Y2Os3Ge5 in No. 15 was studied in r²SCAN, where its shear modulus G equals 71 GPa and its elastic modulus equals 185 GPa.
Within r2SCAN+U, NbVO3F in Cc is found to have a shear modulus G of 62 GPa and an elastic modulus of 164 GPa.
TlAgBi2SnSe2S3 in No. 160 was studied in r2SCAN+rVV10, where its shear modulus G equals 17 GPa and its elastic modulus equals 47 GPa.
Within r²SCAN, ScTi2W2MoC6 in No. 194 is found to have a shear modulus G of 192 GPa and an elastic modulus of 476 GPa.
TbScSe2 in P-3m1 was studied in r²SCAN, where its shear modulus G equals 48 GPa and its elastic modulus equals 120 GPa.
Pb2Sb2O7 in P3121 was studied in r²SCAN, where its shear modulus G equals 72 GPa and its elastic modulus equals 182 GPa.
ZrNbN in P4/nmm was studied in r²SCAN, where its shear modulus G equals 74 GPa and its elastic modulus equals 199 GPa.
Ga19P7Se13 in No. 8 was studied in r2SCAN+rVV10, where its shear modulus G equals 26 GPa and its elastic modulus equals 66 GPa.